First-principles data

| compound | system | theory | remark | SD of E_form over sites (charge state -1) [eV] |
|---|---|---|---|---|
| an O vacancy holding one H in amorphous In-Ge oxide (In:Ge = 5:1) | Fermi level at the conduction band minimum, against ½O2 and ½H2 | r²SCAN | a learned potential made the glass; not checked against measurements; some of its traps are shallow in r2SCAN, and may ionise in a larger cell | 0.68 |